Computed values

Within HSE06 on r²SCAN geometries, an In atom (neighbours O at 2.10, 2.17, 2.21, 2.30 and 2.57 Å; nearest metal Zn at 3.05 Å; 1.95 Å from the defect) with the most spin in its sphere at an O vacancy holding one H (charge 0; as H on metal; the missing O was bonded to 2 In and 1 Zn; nearest metals In at 2.0 Å, In at 2.0 Å, Zn at 2.2 Å, Ga at 2.9 Å and Ga at 3.0 Å) in amorphous InGaZnO₄ (remark: not checked against measurements; a learned potential made the glass; it may ionize in a larger cell; this method's Ga and In couplings were 30 to 70% too small in two measured radicals; the isotropic part lacks core polarization; this form is never the stable one in HSE06) is found to have an isotropic ¹¹⁵In hyperfine coupling of 2696 MHz, a principal ¹¹⁵In hyperfine value (smallest in size) of 2626 MHz, a principal ¹¹⁵In hyperfine value (middle in size) of 2630 MHz and a principal ¹¹⁵In hyperfine value (largest in size) of 2833 MHz.